Simulation summary

Task: estimate the PBE result for a neutral vacant tin site (site 2 of 3) in ordered Sn0.5Si0.5C (P3m1) (36-atom cell).
Answer: mean outward shift of the defect site's first shell of neighbours -0.012 Å and largest shift of a host atom 0.192 Å

Q: What does PBE give for a neutral S vacancy in Cu3NbSe3S (R3m) (32-atom cell)?
A: The mean outward shift of the defect site's first shell of neighbours is -0.073 Å and the largest shift of a host atom is 0.142 Å.

Task: estimate the PBEsol result for a neutral vacant selenium site (next to 3 Mn and 1 Zn) in MnZnSe2 (R3m) (28-atom cell) (remark: not the ground state).
Answer: mean outward shift of the defect site's first shell of neighbours -0.497 Å and largest shift of a host atom 0.803 Å

Q: What does PBEsol give for a neutral vacant magnesium site in Mg2MnB6 (C2/m) (27-atom cell)?
A: The mean outward shift of the defect site's first shell of neighbours is 0.000 Å and the largest shift of a host atom is 0.110 Å.

Q: What does PBEsol give for a neutral vacant silicon site (3-fold site) in Si2CGe (P6_3mc) (32-atom cell)?
A: The mean outward shift of the defect site's first shell of neighbours is 0.060 Å and the largest shift of a host atom is 1.870 Å.

Q: What does r2SCAN+rVV10 give for a neutral vacant tellurium site (site 1 of 4) in GeBi4Te7 (P-3m1) (36-atom cell)?
A: The mean outward shift of the defect site's first shell of neighbours is -0.190 Å and the largest shift of a host atom is 0.194 Å.

Q: What does r2SCAN give for a neutral vacant aluminum site (next to 1 P and 3 Sb) in ordered AlP0.5Sb0.5 (P3m1) (36-atom cell)?
A: The mean outward shift of the defect site's first shell of neighbours is -0.290 Å and the largest shift of a host atom is 0.382 Å.

Task: estimate the PBEsol result for a neutral S vacancy in S (P3121) (24-atom cell).
Answer: mean outward shift of the defect site's first shell of neighbours -0.130 Å and largest shift of a host atom 0.323 Å

Q: What does r2SCAN give for a neutral Al-on-P antisite in AlPS4 (I-4) (30-atom cell)?
A: The mean outward shift of the defect site's first shell of neighbours is 0.134 Å and the largest shift of a host atom is 0.399 Å.

Task: estimate the PBE result for a neutral vacant cobalt site (13-fold site) in Fe2Co2PtNi (P4mm) (24-atom cell).
Answer: mean outward shift of the defect site's first shell of neighbours -0.048 Å and largest shift of a host atom 0.080 Å

Task: estimate the PBEsol result for a neutral Nb-on-Ta antisite in TaNbAl6 (Cmmm) (under -0.75% of biaxial strain in the (010) plane ({001} on the underlying tetragonal axes), 32-atom cell).
Answer: mean outward shift of the defect site's first shell of neighbours 0.001 Å and largest shift of a host atom 0.004 Å

Task: estimate the r2SCAN result for a neutral vacant lithium site (site 1 of 2) in hexagonal lithium peroxide (P6_3/mmc) (32-atom cell).
Answer: mean outward shift of the defect site's first shell of neighbours 0.081 Å and largest shift of a host atom 0.121 Å

Q: What does PBEsol give for a neutral vacant nickel site in CoNiSi4 (P4/mmm) (24-atom cell)?
A: The mean outward shift of the defect site's first shell of neighbours is -0.059 Å and the largest shift of a host atom is 0.060 Å.

Task: estimate the r2SCAN+D3(BJ) result for a neutral selenium antisite on the tin site (site 3 of 4) in ordered SnS1.75Se0.25 (P1) (24-atom cell).
Answer: mean outward shift of the defect site's first shell of neighbours -0.018 Å and largest shift of a host atom 0.024 Å

Q: What does PBEsol give for a neutral vacant oxygen site (site 1 of 8) in ordered Hf0.25Zr0.25Ti0.5O2 (Pm) (24-atom cell)?
A: The mean outward shift of the defect site's first shell of neighbours is 0.010 Å and the largest shift of a host atom is 0.144 Å.

Q: What does PBEsol give for a neutral vacant lanthanum site in lanthanum copper oxysulfide (LaCuOS) (P4/nmm) (32-atom cell)?
A: The mean outward shift of the defect site's first shell of neighbours is 0.203 Å and the largest shift of a host atom is 0.204 Å.

Q: What does PBE give for a neutral N vacancy in Hf2TiCN2 (I4/mmm) (30-atom cell)?
A: The mean outward shift of the defect site's first shell of neighbours is 0.054 Å and the largest shift of a host atom is 0.080 Å.

Q: What does rev-vdW-DF2 give for a neutral vacant antimony site (site 2 of 3) in GeBiSb3Te7 (P3m1) (36-atom cell)?
A: The mean outward shift of the defect site's first shell of neighbours is -0.030 Å and the largest shift of a host atom is 0.193 Å.

Q: What does PBE give for a neutral vacant germanium site in ordered Ge0.5Si0.5O2 (P2/c) (24-atom cell)?
A: The mean outward shift of the defect site's first shell of neighbours is 0.087 Å and the largest shift of a host atom is 0.170 Å.

Q: What does r2SCAN give for a neutral vacant mercury site (next to 1 S and 3 Te) in ordered HgS0.5Te0.5 (P6_3mc) (32-atom cell)?
A: The mean outward shift of the defect site's first shell of neighbours is -0.299 Å and the largest shift of a host atom is 0.337 Å.

Q: What does PBEsol give for a neutral In vacancy (site 2 of 2) in In3GaAl2Sb6 (P-4m2) (24-atom cell)?
A: The mean outward shift of the defect site's first shell of neighbours is -0.430 Å and the largest shift of a host atom is 0.435 Å.

Q: What does r2SCAN give for a neutral titanium antisite on the hafnium site in HfTiN (Cmmm) (24-atom cell)?
A: The mean outward shift of the defect site's first shell of neighbours is -0.047 Å and the largest shift of a host atom is 0.062 Å.

Q: What does PBE+D3(BJ) give for a neutral Te vacancy (next to 3 Mo) in MoVS2Te2 (P3m1) (24-atom cell)?
A: The mean outward shift of the defect site's first shell of neighbours is -0.062 Å and the largest shift of a host atom is 0.080 Å.

Task: estimate the PBEsol result for a neutral gallium antisite on the indium site (site 1 of 2) in ordered InAl0.5Ga0.5O3 (Cm) (30-atom cell).
Answer: mean outward shift of the defect site's first shell of neighbours -0.124 Å and largest shift of a host atom 0.166 Å

Q: What does PBEsol give for a neutral silicon antisite on the germanium site (site 7 of 11) in Ge11Si (P3m1) (36-atom cell)?
A: The mean outward shift of the defect site's first shell of neighbours is -0.040 Å and the largest shift of a host atom is 0.042 Å.

Q: What does PBE+D3(BJ) give for a neutral vacant selenium site (site 1 of 3) in ordered AlSe0.75S0.25 (P3m1) (32-atom cell)?
A: The mean outward shift of the defect site's first shell of neighbours is -0.253 Å and the largest shift of a host atom is 0.264 Å.

Q: What does PBEsol give for a neutral vacant antimony site (site 4 of 5) in Ga6AsSb5 (Pm) (24-atom cell)?
A: The mean outward shift of the defect site's first shell of neighbours is -0.312 Å and the largest shift of a host atom is 1.009 Å.

Task: estimate the PBE result for a neutral vacant mercury site in FePt2Hg (P4/mmm) (32-atom cell).
Answer: mean outward shift of the defect site's first shell of neighbours -0.097 Å and largest shift of a host atom 0.317 Å

Q: What does PBEsol give for a neutral vacant magnesium site in MgAl3 (Cmmm) (32-atom cell)?
A: The mean outward shift of the defect site's first shell of neighbours is -0.067 Å and the largest shift of a host atom is 0.120 Å.

Task: estimate the PBEsol result for a neutral Al vacancy (next to 3 As and 1 P) in Al4PAs3 (Amm2) (32-atom cell).
Answer: mean outward shift of the defect site's first shell of neighbours -0.158 Å and largest shift of a host atom 0.293 Å

Q: What does PBE+D3(BJ) give for a neutral antimony antisite on the tellurium site (site 1 of 5) in ordered Sb2Se0.5Te2.5 (P1) (30-atom cell)?
A: The mean outward shift of the defect site's first shell of neighbours is -0.132 Å and the largest shift of a host atom is 0.150 Å.

Task: estimate the r2SCAN result for a neutral vacant magnesium site in KMgScN2 (P-4m2) (40-atom cell).
Answer: mean outward shift of the defect site's first shell of neighbours 0.164 Å and largest shift of a host atom 0.299 Å